r2SCAN+rVV10, from the Fermi surface run on Ti3PtN (I4/mcm, no. 140) finished: average plasma frequency ω_p = 2.51 eV
r2SCAN, from the Fermi surface run on Mn3CuAu (I4mm, no. 107) finished: average plasma frequency ω_p = 3.99 eV
r2SCAN, from the Fermi surface run on Ir3Zn2Ge (P-3m1, no. 164) finished: average plasma frequency ω_p = 5.61 eV
r2SCAN, from the Fermi surface run on HfNiSi3 (Cmmm, no. 65) finished: average plasma frequency ω_p = 3.44 eV
r2SCAN+rVV10, from the Fermi surface run on CaPdN (P4/mmm, no. 123) finished: average plasma frequency ω_p = 4.84 eV
r2SCAN, from the Fermi surface run on Fe3Pd (Fm-3m, no. 225) finished: average plasma frequency ω_p = 6.19 eV
r2SCAN, from the Fermi surface run on Re2C (P6_3/mmc, no. 194) finished: average plasma frequency ω_p = 6.25 eV
r2SCAN, from the Fermi surface run on HfZr3Fe8 (R3m, no. 160) finished: average plasma frequency ω_p = 3.29 eV